Relaxed structures from a DFT study of a Ga vacancy near the interface of pseudomorphic Al0.5Ga0.5N on GaN(0001)

They can include metastable forms and reference structures, such as a clean host or a free molecule. Learned potentials proposed many of the starting structures, and made any amorphous part.

A periodic cell (Al40Ga119N160, charge +4, net moment 1 μB), relaxed in r2SCAN:
319
Lattice="12.7344 0 0 0 11.0283 0 0 0 25.6158" pbc="T T T"
N 3.181 1.849 0.683
N 6.344 1.846 0.74
N 9.512 1.852 0.677
N 1.596 4.612 0.693
N 4.757 4.599 0.745
N 7.936 4.601 0.683
N 11.116 4.623 0.724
N 3.18 7.367 0.746
N 6.35 7.354 0.687
N 9.536 7.36 0.729
N 12.726 7.367 0.698
N 1.588 10.105 0.729
N 4.76 10.117 0.702
N 7.947 10.118 0.73
N 11.133 10.097 0.688
N 12.714 1.853 0.798
Ga 1.619 0.909 1.25
Ga 11.068 0.899 1.245
Ga 4.759 0.921 1.331
Ga 7.931 0.925 1.329
Ga 3.173 3.672 1.332
Ga 6.356 3.687 1.335
Ga 9.52 3.691 1.308
Ga 12.722 3.75 1.263
Ga 4.772 6.439 1.34
Ga 7.937 6.435 1.316
Ga 1.584 6.452 1.323
Ga 11.131 6.464 1.33
Ga 3.184 9.199 1.345
Ga 6.353 9.187 1.318
Ga 9.531 9.192 1.326
Ga 12.729 9.198 1.327
N 1.565 0.935 3.277
N 4.725 0.923 3.336
N 7.927 0.927 3.305
N 11.083 0.917 3.284
N 3.152 3.639 3.348
N 6.346 3.683 3.308
N 9.531 3.692 3.291
N 12.713 3.726 3.298
N 1.581 6.444 3.305
N 4.756 6.428 3.316
N 7.945 6.436 3.291
N 11.145 6.466 3.308
N 0.019 9.231 3.344
N 3.159 9.22 3.346
N 6.356 9.186 3.295
N 9.545 9.203 3.3
Ga 12.685 1.864 3.397
Ga 3.125 1.803 3.933
Ga 6.334 1.849 3.912
Ga 9.502 1.864 3.892
Ga 1.587 4.615 3.905
Ga 4.755 4.587 3.928
Ga 7.932 4.607 3.918
Ga 11.103 4.63 3.89
Ga 6.356 7.346 3.921
Ga 0.003 7.378 3.926
Ga 3.177 7.363 3.915
Ga 9.529 7.361 3.901
Ga 4.785 10.104 3.926
Ga 7.943 10.112 3.909
Ga 11.128 10.109 3.899
Ga 1.598 10.175 3.924
N 6.307 1.841 5.881
N 9.514 1.87 5.866
N 4.704 4.529 5.898
N 1.587 4.605 5.877
N 7.934 4.587 5.883
N 11.112 4.635 5.866
N 6.354 7.322 5.885
N 0.035 7.446 5.9
N 3.183 7.386 5.884
N 9.535 7.355 5.871
N 4.816 10.088 5.888
N 7.964 10.114 5.881
N 11.16 10.124 5.87
N 2.943 1.569 6.069
N 1.712 10.447 6.067
Ga 7.883 0.914 6.525
Ga 6.342 3.675 6.536
Ga 9.517 3.706 6.54
Ga 4.766 6.404 6.53
Ga 7.946 6.418 6.528
Ga 1.616 6.505 6.541
Ga 11.132 6.526 6.528
Ga 6.396 9.15 6.533
Ga 9.515 9.157 6.529
Ga 4.811 0.844 6.567
Ga 10.8 0.759 6.621
Ga 3.118 3.643 6.581
Ga 12.708 4.061 6.628
Ga 3.283 9.185 6.568
Ga 0.014 9.282 6.579
N 1.939 0.717 6.672
N 1.727 0.839 8.105
N 4.818 0.89 8.485
N 7.98 0.914 8.468
N 11.155 0.91 8.451
N 0.013 3.675 8.456
N 3.186 3.66 8.49
N 6.375 3.666 8.48
N 9.558 3.677 8.473
N 1.603 6.423 8.475
N 4.786 6.414 8.474
N 7.973 6.427 8.473
N 11.16 6.432 8.468
N 0.02 9.193 8.487
N 3.229 9.163 8.487
N 6.394 9.175 8.476
N 9.573 9.188 8.47
Ga 0.008 1.834 9.023
Ga 3.261 1.834 9.092
Ga 6.397 1.839 9.147
Ga 4.799 4.589 9.141
Ga 7.957 4.6 9.135
Ga 0.014 7.338 9.14
Ga 3.21 7.321 9.148
Ga 6.383 7.338 9.133
Ga 9.552 7.345 9.138
Ga 1.637 10.045 9.096
Ga 7.973 10.1 9.138
Ga 9.535 1.862 9.152
Ga 1.629 4.604 9.161
Ga 11.112 4.607 9.154
Ga 4.822 10.084 9.156
Ga 11.155 10.076 9.158
N 0.039 1.814 10.961
N 3.188 1.819 11.015
N 1.609 10.116 11.021
N 6.38 1.829 11.077
N 9.572 1.835 11.068
N 1.605 4.59 11.07
N 4.781 4.582 11.074
N 7.973 4.589 11.069
N 11.155 4.585 11.072
N 3.191 7.341 11.078
N 6.38 7.342 11.069
N 9.563 7.344 11.073
N 0.017 7.35 11.066
N 4.797 10.099 11.077
N 7.973 10.101 11.073
N 11.159 10.105 11.069
Ga 1.611 0.91 11.704
Ga 4.789 0.906 11.727
Ga 7.973 0.908 11.731
Ga 11.165 0.914 11.711
Ga 0.016 3.66 11.7
Ga 3.195 3.661 11.725
Ga 6.381 3.671 11.729
Ga 9.555 3.673 11.742
Ga 1.601 6.43 11.743
Ga 4.79 6.425 11.73
Ga 7.967 6.425 11.737
Ga 11.156 6.433 11.729
Ga 0.018 9.187 11.725
Ga 3.203 9.184 11.717
Ga 6.385 9.175 11.741
Ga 9.56 9.182 11.73
N 1.631 0.934 13.633
N 0.04 3.678 13.633
N 3.219 9.206 13.649
N 4.749 0.899 13.672
N 8.002 0.933 13.661
N 11.13 0.902 13.657
N 3.16 3.646 13.669
N 6.407 3.69 13.661
N 9.529 3.654 13.682
N 1.568 6.408 13.683
N 4.814 6.446 13.662
N 7.938 6.411 13.684
N 11.185 6.446 13.659
N 6.346 9.167 13.685
N 9.594 9.205 13.66
N 12.719 9.171 13.668
Ga 0.013 1.833 14.292
Al 3.191 1.832 14.276
Ga 6.377 1.835 14.294
Al 9.563 1.834 14.276
Al 1.599 4.585 14.271
Ga 4.784 4.59 14.294
Al 7.967 4.592 14.283
Ga 11.156 4.589 14.29
Al 0.009 7.349 14.28
Ga 3.193 7.349 14.294
Al 6.376 7.347 14.283
Ga 9.561 7.348 14.297
Ga 1.603 10.108 14.292
Al 4.783 10.105 14.276
Ga 7.97 10.105 14.298
Al 11.155 10.107 14.272
N 3.152 1.815 16.161
N 9.526 1.815 16.162
N 0.036 1.853 16.235
N 6.4 1.852 16.239
N 1.561 4.571 16.158
N 4.806 4.608 16.239
N 7.931 4.573 16.168
N 11.18 4.609 16.236
N 6.338 7.33 16.168
N 12.706 7.334 16.164
N 3.216 7.369 16.239
N 9.586 7.367 16.242
N 1.626 10.127 16.236
N 4.745 10.088 16.162
N 7.994 10.124 16.242
N 11.117 10.091 16.159
Al 1.601 0.92 16.816
Ga 4.77 0.912 16.818
Al 7.969 0.92 16.813
Ga 11.14 0.912 16.82
Al 0.009 3.676 16.815
Ga 3.177 3.668 16.819
Al 6.375 3.676 16.813
Ga 9.548 3.668 16.818
Ga 1.587 6.425 16.816
Al 4.783 6.434 16.813
Ga 7.954 6.427 16.82
Al 11.152 6.434 16.813
Al 3.192 9.192 16.813
Ga 6.362 9.183 16.818
Al 9.562 9.192 16.813
Ga 12.73 9.186 16.819
N 1.625 0.94 18.707
N 7.994 0.941 18.704
N 0.035 3.695 18.706
N 6.401 3.697 18.703
N 4.809 6.454 18.704
N 11.178 6.452 18.704
N 3.217 9.211 18.705
N 9.587 9.212 18.704
N 4.741 0.902 18.774
N 11.112 0.902 18.776
N 3.15 3.657 18.775
N 9.52 3.658 18.775
N 1.56 6.413 18.772
N 7.927 6.416 18.775
N 6.334 9.173 18.773
N 12.703 9.174 18.775
Ga 0.007 1.843 19.346
Al 3.178 1.836 19.344
Ga 6.373 1.844 19.339
Al 9.546 1.836 19.342
Al 1.586 4.593 19.344
Ga 4.782 4.601 19.34
Al 7.953 4.594 19.34
Ga 11.15 4.6 19.343
Al 12.73 7.35 19.339
Ga 3.19 7.357 19.34
Al 6.361 7.351 19.341
Ga 9.558 7.357 19.339
Ga 1.599 10.115 19.344
Al 4.77 10.107 19.34
Ga 7.965 10.114 19.339
Al 11.138 10.108 19.343
N 3.142 1.82 21.244
N 9.511 1.819 21.242
N 1.551 4.579 21.243
N 7.917 4.577 21.236
N 6.326 7.335 21.238
N 12.696 7.335 21.236
N 4.736 10.091 21.236
N 11.103 10.094 21.242
N 0.026 1.86 21.319
N 6.392 1.86 21.306
N 4.801 4.617 21.307
N 11.17 4.617 21.312
N 3.21 7.373 21.308
N 9.577 7.374 21.306
N 1.619 10.132 21.314
N 7.984 10.13 21.306
Al 1.59 0.925 21.871
Ga 4.764 0.915 21.86
Al 7.953 0.923 21.862
Ga 11.128 0.917 21.865
Al -0.001 3.684 21.871
Ga 3.173 3.676 21.86
Al 6.364 3.681 21.865
Ga 9.534 3.677 21.857
Ga 1.58 6.435 21.863
Al 4.774 6.438 21.866
Ga 7.944 6.432 21.859
Al 11.142 6.443 21.863
Al 3.186 9.195 21.865
Ga 6.353 9.188 21.863
Al 9.547 9.196 21.863
Ga 12.722 9.187 21.858
N 1.615 0.947 23.79
N 4.732 0.902 23.834
N 7.979 0.945 23.768
N 0.027 3.704 23.79
N 3.143 3.663 23.834
N 6.389 3.701 23.772
N 9.504 3.665 23.83
N 1.552 6.423 23.84
N 7.915 6.419 23.831
N 4.801 6.457 23.774
N 11.171 6.466 23.77
N 3.215 9.215 23.772
N 6.322 9.176 23.837
N 9.576 9.217 23.769
N 12.693 9.174 23.833
N 11.098 0.905 23.853
Al 3.183 1.848 24.378
Ga 6.357 1.846 24.379
Al 9.524 1.848 24.375
Ga 12.725 1.849 24.374
Al 1.593 4.607 24.383
Ga 4.771 4.604 24.383
Al 7.941 4.602 24.385
Ga 11.125 4.614 24.363
Ga 3.185 7.362 24.383
Al 6.355 7.356 24.389
Ga 9.541 7.36 24.373
Al 12.725 7.358 24.391
Ga 1.59 10.104 24.364
Al 4.766 10.114 24.394
Ga 7.951 10.117 24.374
Al 11.131 10.102 24.38

A periodic cell (Al40Ga119N160, charge +3), relaxed in r2SCAN:
319
Lattice="12.7344 0 0 0 11.0283 0 0 0 25.6158" pbc="T T T"
N 9.569 1.843 0.696
N 0.001 1.851 0.729
N 3.195 1.85 0.725
N 6.396 1.853 0.727
N 1.581 4.611 0.695
N 4.796 4.62 0.728
N 7.972 4.601 0.684
N 11.16 4.6 0.745
N 0 7.368 0.7
N 3.187 7.372 0.744
N 6.375 7.359 0.685
N 9.563 7.358 0.733
N 1.594 10.11 0.728
N 4.775 10.102 0.69
N 7.969 10.118 0.732
N 11.151 10.12 0.703
Ga 1.573 0.913 1.272
Ga 4.822 0.906 1.26
Ga 7.99 0.926 1.336
Ga 11.149 0.923 1.345
Ga 3.189 3.731 1.262
Ga 6.391 3.696 1.328
Ga 9.558 3.681 1.33
Ga 7.965 6.437 1.322
Ga 11.153 6.441 1.347
Ga 1.585 6.452 1.329
Ga 4.788 6.463 1.336
Ga 6.379 9.189 1.319
Ga 9.562 9.195 1.339
Ga 12.733 9.198 1.346
Ga 0.007 3.676 1.356
Ga 3.18 9.207 1.351
N 1.617 0.937 3.283
N 4.817 0.923 3.293
N 7.989 0.928 3.308
N 11.189 0.928 3.339
N 3.198 3.718 3.297
N 6.381 3.694 3.301
N 9.567 3.681 3.303
N 1.593 6.447 3.306
N 7.963 6.438 3.294
N 11.161 6.433 3.318
N 4.771 6.465 3.31
N 0.024 9.224 3.34
N 3.16 9.234 3.347
N 6.369 9.202 3.294
N 9.559 9.191 3.305
N 0.025 3.645 3.351
Ga 3.218 1.862 3.491
Ga 9.584 1.849 3.929
Ga 6.411 1.863 3.898
Ga 1.588 4.619 3.912
Ga 4.806 4.63 3.899
Ga 7.983 4.606 3.925
Ga 11.159 4.59 3.935
Ga 9.558 7.349 3.925
Ga 0.003 7.373 3.932
Ga 3.174 7.381 3.929
Ga 6.382 7.363 3.912
Ga 4.785 10.107 3.907
Ga 7.969 10.113 3.918
Ga 11.135 10.109 3.939
Ga 0.058 1.809 3.974
Ga 1.585 10.179 3.973
N 9.614 1.837 5.893
N 6.393 1.866 5.869
N 11.208 4.536 5.9
N 1.589 4.61 5.877
N 4.794 4.629 5.871
N 7.978 4.585 5.887
N 9.557 7.321 5.887
N 3.144 7.444 5.899
N 6.374 7.353 5.877
N 12.732 7.401 5.893
N 4.757 10.121 5.872
N 7.947 10.112 5.885
N 11.092 10.087 5.892
N 0.215 1.603 6.048
N 1.481 10.415 6.046
Ga 8.033 0.913 6.53
Ga 6.392 3.702 6.542
Ga 9.575 3.672 6.537
Ga 7.967 6.418 6.53
Ga 11.154 6.412 6.531
Ga 1.56 6.504 6.541
Ga 4.771 6.523 6.53
Ga 6.391 9.161 6.531
Ga 9.524 9.155 6.535
N 1.462 0.85 6.575
Ga 5.083 0.767 6.619
Ga 11.153 0.851 6.567
Ga 0.062 3.614 6.566
Ga 3.193 4.032 6.624
Ga 12.663 9.229 6.567
Ga 3.14 9.298 6.564
N 1.488 0.864 8.163
N 4.754 0.913 8.454
N 7.928 0.914 8.473
N 11.091 0.89 8.493
N 3.164 3.672 8.457
N 6.351 3.676 8.478
N 9.535 3.665 8.48
N 12.725 3.655 8.486
N 1.572 6.423 8.477
N 4.748 6.431 8.471
N 7.937 6.426 8.475
N 11.124 6.413 8.478
N 3.152 9.196 8.484
N 6.336 9.187 8.471
N 9.514 9.172 8.482
N 12.68 9.164 8.492
Ga 3.119 1.807 8.998
Ga 9.519 1.835 9.139
Ga 12.674 1.813 9.076
Ga 6.365 1.856 9.148
Ga 1.55 4.599 9.149
Ga 4.786 4.6 9.148
Ga 7.955 4.596 9.132
Ga 11.117 4.583 9.132
Ga 3.158 7.345 9.133
Ga 6.355 7.345 9.132
Ga 9.529 7.336 9.132
Ga 12.701 7.331 9.139
Ga 1.532 10.077 9.076
Ga 4.751 10.079 9.147
Ga 7.934 10.099 9.134
Ga 11.093 10.085 9.15
N 3.137 1.817 10.956
N 12.721 1.816 11.02
N 1.561 10.116 11.019
N 6.337 1.832 11.073
N 9.528 1.832 11.073
N 1.575 4.589 11.067
N 4.75 4.585 11.072
N 7.941 4.589 11.07
N 11.124 4.582 11.072
N 3.159 7.348 11.069
N 6.346 7.346 11.068
N 9.529 7.339 11.076
N 12.718 7.343 11.073
N 4.755 10.105 11.065
N 7.932 10.101 11.075
N 11.116 10.098 11.079
Ga 1.568 0.911 11.697
Ga 4.735 0.917 11.7
Ga 7.938 0.909 11.724
Ga 11.12 0.908 11.718
Ga 3.158 3.651 11.699
Ga 6.353 3.674 11.724
Ga 9.53 3.668 11.732
Ga 12.714 3.659 11.704
Ga 1.571 6.428 11.734
Ga 4.754 6.432 11.721
Ga 7.938 6.425 11.732
Ga 11.124 6.423 11.722
Ga 3.153 9.191 11.703
Ga 6.346 9.181 11.733
Ga 9.525 9.177 11.725
Ga 12.71 9.184 11.718
N 1.608 0.934 13.633
N 0.016 3.683 13.643
N 3.192 9.207 13.642
N 4.717 0.901 13.654
N 7.971 0.933 13.66
N 11.098 0.899 13.671
N 3.136 3.642 13.654
N 6.381 3.69 13.658
N 9.503 3.654 13.683
N 1.546 6.408 13.68
N 4.788 6.446 13.657
N 7.91 6.411 13.683
N 11.159 6.446 13.66
N 6.316 9.168 13.681
N 9.563 9.203 13.662
N 12.691 9.169 13.67
Al 3.165 1.832 14.269
Ga 6.347 1.834 14.283
Al 9.535 1.834 14.273
Ga 12.721 1.833 14.284
Al 1.577 4.585 14.264
Ga 4.757 4.589 14.283
Al 7.944 4.592 14.277
Ga 11.131 4.589 14.286
Al 6.35 7.348 14.276
Ga 9.536 7.347 14.291
Al 12.719 7.348 14.272
Ga 3.168 7.351 14.286
Ga 1.576 10.108 14.284
Al 4.754 10.108 14.264
Ga 7.942 10.105 14.292
Al 11.127 10.105 14.269
N 3.137 1.816 16.156
N 9.507 1.816 16.161
N 0.02 1.852 16.233
N 6.381 1.852 16.234
N 1.549 4.571 16.154
N 4.789 4.609 16.233
N 7.913 4.573 16.165
N 11.163 4.609 16.236
N 6.321 7.331 16.164
N 12.691 7.332 16.161
N 3.201 7.37 16.235
N 9.569 7.366 16.24
N 1.609 10.127 16.233
N 4.728 10.091 16.154
N 7.975 10.124 16.24
N 11.099 10.088 16.159
Al 1.585 0.92 16.81
Ga 4.753 0.913 16.814
Al 7.951 0.92 16.808
Ga 11.124 0.912 16.812
Ga 3.163 3.668 16.814
Al 6.359 3.677 16.808
Ga 9.532 3.669 16.812
Al 12.73 3.676 16.808
Ga 1.572 6.425 16.81
Al 4.767 6.434 16.808
Ga 7.939 6.427 16.815
Al 11.137 6.434 16.808
Al 3.176 9.194 16.808
Ga 6.344 9.185 16.812
Al 9.544 9.191 16.808
Ga 12.715 9.184 16.812
N 1.621 0.941 18.703
N 7.986 0.941 18.701
N 0.03 3.696 18.701
N 6.394 3.697 18.702
N 4.802 6.453 18.701
N 11.171 6.454 18.701
N 3.211 9.213 18.701
N 9.579 9.212 18.701
N 4.735 0.902 18.772
N 11.105 0.902 18.77
N 3.144 3.658 18.772
N 9.513 3.659 18.77
N 1.553 6.414 18.768
N 7.92 6.416 18.772
N 6.326 9.174 18.77
N 12.697 9.173 18.77
Ga 0.001 1.843 19.34
Al 3.173 1.837 19.342
Ga 6.368 1.843 19.34
Al 9.541 1.837 19.337
Al 1.581 4.594 19.34
Ga 4.776 4.601 19.34
Al 7.949 4.594 19.337
Ga 11.144 4.601 19.338
Ga 3.184 7.357 19.337
Al 6.356 7.351 19.337
Ga 9.553 7.358 19.339
Al 12.724 7.35 19.337
Ga 1.592 10.115 19.34
Al 4.764 10.109 19.34
Ga 7.96 10.115 19.337
Al 11.132 10.108 19.337
N 3.147 1.823 21.242
N 9.515 1.822 21.233
N 1.556 4.58 21.239
N 7.924 4.578 21.234
N 6.33 7.336 21.234
N 12.697 7.335 21.235
N 4.738 10.094 21.238
N 11.105 10.092 21.233
N 0.03 1.86 21.309
N 6.396 1.859 21.308
N 4.803 4.617 21.309
N 11.172 4.617 21.304
N 3.211 7.375 21.304
N 9.582 7.374 21.305
N 1.62 10.133 21.309
N 7.99 10.131 21.305
Al 1.595 0.926 21.87
Ga 4.766 0.918 21.866
Al 7.966 0.925 21.864
Ga 11.132 0.916 21.861
Al 0.001 3.684 21.864
Ga 3.173 3.677 21.867
Al 6.372 3.684 21.862
Ga 9.543 3.675 21.863
Ga 1.581 6.435 21.864
Al 4.777 6.443 21.863
Ga 7.95 6.433 21.861
Al 11.146 6.439 21.868
Al 3.185 9.196 21.863
Ga 6.359 9.189 21.861
Al 9.555 9.196 21.867
Ga 12.721 9.188 21.862
N 1.633 0.947 23.783
N 4.746 0.906 23.847
N 8.004 0.946 23.768
N 11.112 0.903 23.833
N 0.037 3.704 23.769
N 3.152 3.666 23.848
N 6.409 3.706 23.767
N 9.524 3.661 23.835
N 1.558 6.424 23.839
N 7.929 6.42 23.831
N 4.812 6.466 23.769
N 11.183 6.459 23.773
N 3.221 9.216 23.768
N 6.337 9.177 23.832
N 9.592 9.217 23.772
N 12.7 9.177 23.834
Al 3.187 1.846 24.393
Al 9.558 1.843 24.396
Ga 6.388 1.851 24.369
Ga 12.733 1.851 24.371
Al 1.583 4.606 24.389
Ga 4.792 4.613 24.369
Al 7.967 4.602 24.389
Ga 11.151 4.605 24.388
Ga 3.189 7.364 24.385
Al 6.372 7.358 24.389
Ga 9.56 7.36 24.383
Al 12.731 7.361 24.399
Ga 1.596 10.109 24.371
Al 4.776 10.105 24.385
Ga 7.97 10.118 24.38
Al 11.144 10.115 24.401

A periodic cell (Al40Ga119N160, charge +2, net moment 1 μB), relaxed in r2SCAN:
319
Lattice="12.7344 0 0 0 11.0283 0 0 0 25.6158" pbc="T T T"
N 3.153 1.84 0.71
N 6.339 1.845 0.745
N 9.526 1.849 0.687
N 12.709 1.858 0.733
N 1.577 4.601 0.707
N 4.749 4.6 0.75
N 7.934 4.604 0.684
N 11.126 4.615 0.734
N 6.348 7.356 0.691
N 9.539 7.367 0.731
N 12.725 7.374 0.702
N 4.756 10.118 0.709
N 7.947 10.119 0.733
N 11.136 10.121 0.701
N 3.171 7.371 0.753
N 1.582 10.134 0.757
Ga 1.554 0.947 1.348
Ga 7.94 0.93 1.341
Ga 11.113 0.935 1.326
Ga 6.353 3.689 1.348
Ga 9.524 3.69 1.323
Ga 12.713 3.694 1.341
Ga 1.573 6.441 1.34
Ga 7.941 6.441 1.33
Ga 11.134 6.457 1.344
Ga 6.352 9.191 1.332
Ga 9.543 9.205 1.342
Ga 4.744 0.924 1.351
Ga 3.159 3.67 1.353
Ga 4.765 6.442 1.354
Ga 3.171 9.209 1.366
Ga 12.726 9.208 1.35
N 4.716 0.924 3.347
N 7.921 0.929 3.304
N 11.1 0.944 3.303
N 6.341 3.685 3.312
N 9.522 3.699 3.288
N 12.698 3.703 3.314
N 1.576 6.438 3.312
N 4.753 6.431 3.323
N 7.948 6.446 3.297
N 11.142 6.473 3.308
N 6.356 9.189 3.3
N 9.55 9.212 3.306
N 1.499 0.973 3.352
N 3.148 3.639 3.354
N 0.02 9.233 3.35
N 3.153 9.222 3.359
Ga 6.334 1.848 3.927
Ga 9.501 1.867 3.914
Ga 1.564 4.601 3.929
Ga 4.746 4.584 3.938
Ga 7.933 4.612 3.925
Ga 11.101 4.636 3.913
Ga 6.356 7.349 3.931
Ga 0 7.381 3.938
Ga 3.165 7.358 3.932
Ga 9.538 7.374 3.925
Ga 4.782 10.103 3.941
Ga 7.949 10.118 3.922
Ga 11.133 10.135 3.924
Ga 1.591 10.193 3.948
Ga 3.106 1.798 3.954
Ga 12.639 1.894 3.978
N 6.33 1.832 5.891
N 9.522 1.871 5.87
N 1.537 4.544 5.888
N 4.701 4.52 5.903
N 7.925 4.604 5.884
N 11.115 4.639 5.871
N 6.355 7.321 5.891
N 0.038 7.441 5.901
N 3.163 7.352 5.896
N 9.561 7.384 5.887
N 4.823 10.072 5.898
N 7.976 10.113 5.883
N 11.191 10.194 5.881
N 2.974 1.553 6.08
N 1.74 10.426 6.078
Ga 11.188 1.042 6.436
Ga 12.65 3.596 6.441
Ga 7.96 0.918 6.52
Ga 6.348 3.67 6.532
Ga 9.524 3.707 6.508
Ga 1.574 6.422 6.532
Ga 4.764 6.396 6.526
Ga 7.97 6.438 6.522
Ga 11.156 6.476 6.519
Ga 6.417 9.152 6.531
Ga 9.579 9.226 6.519
Ga 4.834 0.836 6.568
Ga 3.095 3.636 6.568
Ga 3.282 9.158 6.568
Ga 0.006 9.283 6.564
N 1.976 0.693 6.684
N 1.761 0.819 8.11
N 11.187 0.92 8.402
N 0.019 3.647 8.408
N 4.837 0.882 8.49
N 7.993 0.908 8.47
N 3.193 3.652 8.484
N 6.383 3.662 8.481
N 9.565 3.675 8.457
N 1.607 6.413 8.473
N 4.795 6.407 8.475
N 7.984 6.427 8.472
N 11.168 6.43 8.468
N 3.244 9.148 8.492
N 0.03 9.19 8.481
N 6.407 9.169 8.479
N 9.587 9.191 8.468
Ga 0.002 1.84 9.029
Ga 3.27 1.825 9.075
Ga 6.419 1.833 9.132
Ga 9.58 1.842 9.091
Ga 1.595 4.578 9.106
Ga 4.8 4.579 9.126
Ga 7.978 4.593 9.116
Ga 11.152 4.588 9.093
Ga 0.019 7.337 9.118
Ga 3.208 7.305 9.133
Ga 6.393 7.332 9.121
Ga 9.571 7.348 9.115
Ga 1.646 10.04 9.077
Ga 4.832 10.076 9.146
Ga 7.991 10.099 9.121
Ga 11.165 10.116 9.102
N 0.052 1.809 10.977
N 3.2 1.813 11.009
N 9.587 1.829 11.039
N 1.609 4.582 11.045
N 11.167 4.579 11.043
N 1.621 10.111 11.014
N 11.169 10.108 11.043
N 6.391 1.826 11.073
N 4.789 4.577 11.069
N 7.982 4.586 11.061
N 0.025 7.348 11.057
N 3.199 7.334 11.072
N 6.388 7.338 11.066
N 9.571 7.342 11.063
N 4.807 10.093 11.076
N 7.982 10.097 11.068
Ga 1.622 0.905 11.692
Ga 4.8 0.904 11.711
Ga 7.992 0.909 11.704
Ga 11.173 0.91 11.69
Ga 0.023 3.658 11.679
Ga 3.196 3.658 11.7
Ga 6.391 3.668 11.711
Ga 9.572 3.666 11.706
Ga 1.606 6.418 11.717
Ga 4.798 6.419 11.714
Ga 7.98 6.422 11.718
Ga 11.165 6.422 11.698
Ga 0.021 9.186 11.697
Ga 3.209 9.177 11.7
Ga 6.397 9.172 11.726
Ga 9.577 9.182 11.702
N 1.64 0.929 13.63
N 8.011 0.931 13.648
N 11.136 0.898 13.649
N 0.047 3.677 13.625
N 11.191 6.442 13.643
N 3.227 9.202 13.642
N 9.603 9.203 13.646
N 4.757 0.896 13.665
N 3.165 3.643 13.657
N 6.414 3.688 13.653
N 9.537 3.651 13.664
N 1.575 6.403 13.67
N 4.821 6.443 13.655
N 7.945 6.409 13.675
N 6.354 9.164 13.68
N 12.724 9.169 13.655
Ga 0.019 1.831 14.274
Al 3.198 1.83 14.262
Ga 6.386 1.832 14.276
Al 9.571 1.833 14.258
Al 1.604 4.582 14.255
Ga 4.789 4.586 14.277
Al 7.976 4.589 14.265
Ga 11.161 4.586 14.27
Al 0.015 7.346 14.258
Ga 3.198 7.344 14.278
Al 6.383 7.344 14.27
Ga 9.57 7.346 14.276
Ga 1.608 10.103 14.276
Al 4.79 10.102 14.262
Ga 7.98 10.104 14.279
Al 11.162 10.105 14.255
N 1.567 4.57 16.148
N 12.711 7.332 16.149
N 11.122 10.089 16.148
N 3.158 1.814 16.152
N 9.531 1.814 16.15
N 0.041 1.851 16.225
N 6.406 1.85 16.229
N 4.811 4.607 16.23
N 7.936 4.571 16.156
N 11.184 4.608 16.224
N 6.343 7.328 16.16
N 3.221 7.366 16.23
N 9.591 7.366 16.229
N 1.631 10.124 16.227
N 4.75 10.086 16.153
N 7.999 10.123 16.231
Al 1.605 0.918 16.804
Ga 4.775 0.91 16.808
Al 7.974 0.919 16.801
Ga 11.144 0.911 16.806
Al 0.014 3.675 16.801
Ga 3.182 3.667 16.808
Al 6.38 3.675 16.802
Ga 9.553 3.667 16.805
Ga 1.591 6.424 16.804
Al 4.787 6.432 16.803
Ga 7.961 6.425 16.809
Al 11.157 6.433 16.799
Ga 0.001 9.183 16.806
Al 3.196 9.19 16.803
Ga 6.368 9.182 16.808
Al 9.566 9.191 16.8
N 1.629 0.939 18.697
N 7.997 0.94 18.695
N 0.038 3.696 18.695
N 6.403 3.696 18.695
N 4.811 6.453 18.697
N 11.182 6.453 18.694
N 3.22 9.21 18.697
N 9.59 9.211 18.694
N 4.745 0.901 18.766
N 11.114 0.901 18.765
N 3.153 3.657 18.766
N 9.522 3.658 18.764
N 1.562 6.414 18.764
N 7.93 6.415 18.767
N 6.337 9.173 18.767
N 12.706 9.172 18.764
Ga 0.01 1.843 19.339
Al 3.18 1.836 19.339
Ga 6.376 1.843 19.338
Al 9.548 1.836 19.336
Al 1.589 4.593 19.338
Ga 4.784 4.599 19.339
Al 7.956 4.593 19.336
Ga 11.153 4.6 19.337
Ga 3.192 7.357 19.339
Al 6.363 7.35 19.337
Ga 9.562 7.357 19.336
Al 12.733 7.35 19.337
Ga 1.602 10.114 19.34
Al 4.772 10.107 19.339
Ga 7.969 10.114 19.337
Al 11.141 10.107 19.337
N 3.143 1.821 21.235
N 9.511 1.821 21.232
N 1.553 4.58 21.234
N 7.918 4.577 21.232
N 6.326 7.335 21.233
N 12.697 7.337 21.233
N 4.735 10.092 21.235
N 11.105 10.092 21.232
N 0.027 1.861 21.305
N 6.391 1.859 21.303
N 4.8 4.617 21.304
N 11.17 4.619 21.302
N 3.21 7.375 21.306
N 9.579 7.375 21.302
N 1.62 10.132 21.305
N 7.986 10.131 21.303
Al 1.591 0.926 21.872
Ga 4.76 0.917 21.871
Al 7.956 0.926 21.868
Ga 11.128 0.918 21.866
Al 0 3.685 21.869
Ga 3.169 3.674 21.871
Al 6.364 3.682 21.87
Ga 9.537 3.676 21.864
Ga 1.579 6.433 21.872
Al 4.773 6.439 21.872
Ga 7.946 6.433 21.864
Al 11.144 6.442 21.869
Al 3.183 9.197 21.874
Ga 6.353 9.189 21.869
Al 9.551 9.198 21.868
Ga 12.723 9.19 21.869
N 1.615 0.948 23.776
N 4.726 0.905 23.841
N 7.98 0.948 23.77
N 11.096 0.907 23.834
N 0.026 3.708 23.772
N 3.137 3.66 23.84
N 6.387 3.703 23.773
N 9.505 3.666 23.831
N 1.549 6.421 23.843
N 7.914 6.422 23.83
N 4.798 6.459 23.776
N 11.172 6.466 23.77
N 3.208 9.219 23.779
N 6.32 9.178 23.837
N 9.58 9.221 23.77
N 12.694 9.181 23.839
Al 3.167 1.843 24.407
Ga 6.355 1.847 24.394
Al 9.533 1.846 24.395
Ga 12.724 1.851 24.383
Al 1.58 4.601 24.407
Ga 4.765 4.603 24.397
Al 7.942 4.602 24.395
Ga 11.135 4.61 24.386
Ga 3.179 7.364 24.4
Al 6.353 7.356 24.4
Ga 9.545 7.364 24.386
Al 12.724 7.363 24.405
Ga 1.587 10.123 24.398
Al 4.761 10.115 24.409
Ga 7.953 10.119 24.387
Al 11.132 10.116 24.403
